According to HSE06 ΔSCF on r2SCAN+rVV10 geometries, a surface Ga atom (bonded to 4 O, and to N of the adsorbate; 2.0 Å below the adsorbate-free surface's top heavy atom) beside intact adsorbed Sn(NMe2)4 on bare a-InGaZnO<sub>4</sub> surface (adsorbate coverage of 0.86 per nm²) (remark: its lab check passed, but had no case like this; one small patch, and a learned potential made the glass; its calibration, in a metal, may not carry over) has a Ga 2p3/2 core-electron binding energy (CEBE) from the adsorbate-free substrate's vacuum level on a scale anchored to one measured line of 1123.33 eV.
According to r2SCAN+rVV10, a Cl atom (bonded to Ga) of intact adsorbed GaCl3 on adsorbate-free Si(100) with buckled Si-Si dimers in a p(2×2) arrangement (adsorbate coverage of 0.85 per nm²) (remark: partly dissociated, with a bond stretched by over 18%; at best metastable, as a reacted form is lower) has an interatomic distance between bonded Cl and Ga atoms of 2.12 angstrom and a vertical distance above the highest heavy atom of the adsorbate-free surface of 3.7 angstrom.
At the r2SCAN on r2SCAN+rVV10 geometries level, a surface O atom (bonded to Si, and to Mo of the adsorbate; 0.4 Å below the adsorbate-free surface's top heavy atom) beside the adsorbed product of the step O-MoCl4* + H2S → O-MoCl3(SH)* + HCl (earlier: MoCl5 binds at O-H and loses Cl as HCl) on (101) surface of α-cristobalite SiO<sub>2</sub> with a single-silanol density of 4.9 nm⁻² (adsorbate coverage of 0.61 per nm²) (remark: the product may have lower forms) shows a net Bader charge of the oxygen atom in the ground state of -1.24 e and a final-state partial charge on O from Bader analysis, including the charge of the core hole of -0.79 e.
According to rev-vdW-DF2//r2SCAN+rVV10, tricarbonyl(2,3-dimethylbutadiene)ruthenium adsorbed on a full inhibitor layer of acetylacetone (enol) (bound by Hacac → C5H7O2* + ½ H2; 3.4 per nm²), less one molecule per cell, on bare TiN(100) (1.78 nm² cell) (remark: not checked against measurements; its electronic state is in doubt) has an energy change on adsorption of the intact molecule (negative if bound) of -0.39 eV.
According to r2SCAN on r2SCAN+rVV10 geometries, a surface Al atom (bonded to 3 N, and to O of the adsorbate; 0.1 Å above the adsorbate-free surface's top heavy atom) beside reacted MoO2Cl2 (split into ClMoO2 (on Al and N) and Cl (on Al)) on pristine AlN(10-10) (adsorbate coverage of 1.08 per nm²) (remark: other products may be lower) has a net Bader charge of the aluminum atom in the ground state of 2.43 e and a final-state partial charge on Al from Bader analysis, including the charge of the core hole of 2.76 e.
According to r2SCAN+rVV10 with HSE06 band edges, a substitutional La impurity at the In site (La<sub>In</sub>) in AlIn<sub>3</sub>As<sub>4</sub> (space group P-43m) (atomically ordered alloy, growth limit most favourable to defect formation, lanthanum and indium chemical potentials of -3.56 and -0.63 eV, respectively, measured from the elements) (remark: not checked against measurements) has a formation energy in the 0 charge state with the Fermi level at the valence band maximum of 2.12 eV and a formation energy (E<sub>F</sub> = E<sub>g</sub>/2) of 2.12 eV.
At the HISS level, fluorine substituting for oxygen in amorphous indium gallium zinc oxide (In:Ga:Zn = 1:3:2) (O site with d(O–Ga) = 1.89 Å and d(O–Zn) = 1.99, 1.99, 2.00 Å in the defect-free cell) (remark: a learned potential made the glass; not checked against measurements; one site in one model; the ion has left its site, so it's more like an interstitial near a neutral vacancy; includes a lasting rearrangement of the glass) shows a (+/-) level's depth below the conduction band minimum of -0.37 eV.
According to transition-state theory on rev-vdW-DF2//r2SCAN+rVV10, the reaction O-[C3H9Si]* + HfCp2Me2 → O-Hf(C5H5)2Me* + [C3H9Si]Me (HfCp2Me2 = bis(cyclopentadienyl)dimethylhafnium) at a full inhibitor layer of (dimethylamino)trimethylsilane (bound by SiMe3(NMe2) + H* → SiC3H9* + C2H7N; 2.5 per nm²), less one molecule per cell, on amorphous HfO2 with 6.7 OH per nm² (1.19 nm² cell, gas at 10 Pa) (remark: not checked against measurements; a higher saddle may lie on the way; an unconfirmed saddle; one patch of a glass that a learned potential made; with estimated vibrations) has a lg(k/s⁻¹) for the reaction starting from the adsorbed state, 250 °C of -20.5.
According to optB88-vdW//rev-vdW-DF2, CH<sub>3</sub>N/Ru(10-11) (remark: the same calculation in rev-vdW-DF2 missed its lab check) has a formation energy w.r.t. CH<sub>4</sub>(g) + NH<sub>3</sub>(g) + H<sub>2</sub>(g) of -0.31 eV.
At the r2SCAN ΔSCF on r2SCAN+rVV10 geometries level, an O atom (in CHO2; bonded to C, and to Al of the surface) of reacted HCOOH (split into CHO2 (on Al) and H (on O)) on clean α-Al<sub>2</sub>O<sub>3</sub>(0001) (adsorbate coverage of 0.73 per nm²) (remark: other products may be lower) shows an O 1s core-electron binding energy (CEBE) from the adsorbate-free substrate's vacuum level on a scale anchored to one measured line of 537.29 eV, an O 1s chemical shift referenced to the substrate's own O 1s line of 1.95 eV, an O 1s XPS shift due to initial-state effects, measured from the substrate's own peak of 1.02 eV and an O 1s XPS shift due to final-state effects, measured from the substrate's own peak of 0.93 eV.
According to r2SCAN-D4//PBE0-D3(BJ), the gas-phase reaction Si(OMe)3(O2CH) → Si(OMe)3 + O2CH (remark: not checked against measurements) has a bond dissociation energy at 298 K (as an enthalpy) of 478.4 kJ/mol.
At the DD-PBE0 level, hydrogen interstitial (H_i) in a-In-Ga-Zn-O with In:Ga:Zn = 2:1:1 (number of atoms: 171, sample index: 4, Fermi level: CBM, reference: ½H<sub>2</sub>) (remark: a learned potential made the glass; not checked against measurements; includes a lasting rearrangement of the glass) shows a formation energy of a hydroxyl with two nearby trapped electrons at the most stable site in charge state -1 of -0.29 eV.